{"formula": "ZnAl2S4", "sg": "Fd-3m", "measured": "band gap 3.42 eV (spinel)", "xc": "r²SCANh", "computed electronic band gap [eV]": 3.51}
{"formula": "Ca2MgWO6", "sg": "P2_1/c", "xc": "DFT-HSE06", "computed electronic band gap [eV]": 4.87}